Computed values

crystal & space group & theory & remark & energy of mixing from CdZnS2 and CdZnSe2 in the P-4m2 structure [meV/atom] \\
\hline
ZnCdSeS & I212121 & revPBE & doubtful: it includes the strain energy of another functional's geometry & 4.463 \\